1. Pb2SSe [R3m, no. 160]: r2SCAN+rVV10 Hill shear modulus 14.88 GPa, Young's modulus E in the Hill approximation 39.34 GPa, elastic stiffness constant C11 65.14 GPa, elastic stiffness constant C12 32.57 GPa, elastic stiffness constant C13 22.62 GPa
2. CH8N4O4Se [P-1], on the lattice of CH8N4O4S: HSE06+D3(BJ) conduction-band effective mass 0.92 m₀
3. AgCN [R3m, no. 160]: HSE06+D3 calculated minimum vertical band gap 5.215 eV, m_h* (harmonic average over directions) 1.528 m₀
4. Cd4ZnHgSe5Te [Cm], -1.5% uniaxial strain along [001]: HSE calculated E_gap 1.02 eV
5. Ge4Se3Te [Pm, no. 6], uniaxial [010] strain of +1.6%: HSE calculated minimum vertical band gap 1.131 eV
6. Fe6PbSi [R-3m, no. 166]: LAK (remark: doubtful) formation enthalpy 0.27 eV per atom
7. Y2Hf3N4 [P-3m1, no. 164], cell parameters taken from Sc2Hf3N4: r2SCAN+SOC (remark: doubtful) electronic density of states near the Fermi level (within about 0.2 eV) 0.290 states/eV per atom
8. ZnSc2SnO6 [R3, no. 146]: MS-B86bl (remark: doubtful: it includes the strain energy of another functional's geometry) formation enthalpy -2.40 eV per atom
9. KYHfTiO6 [F-43m], at 2 GPa: MS1 conduction-band effective mass 0.53 m₀
10. Fe2AgAl3 [P4/mmm]: GGA-PBEsol V/N 12.9 A^3/atom
11. Sc3Ga [Pm-3m, no. 221]: vdW-DF-cx elastic stiffness constant C44 47.65 GPa, ν_VRH 0.252, longitudinal wave speed c_L in a polycrystal 5.372 km s⁻¹, polycrystalline shear wave velocity 3.092 km s⁻¹, Debye temperature from elastic constants 374.0 K
12. anticotunnite Li2O, uniaxial [001] strain of +0.75%: HSE calculated minimum vertical band gap 7.472 eV, strain energy 0.057 meV per atom, σ (uniaxial, tension positive) 0.962 GPa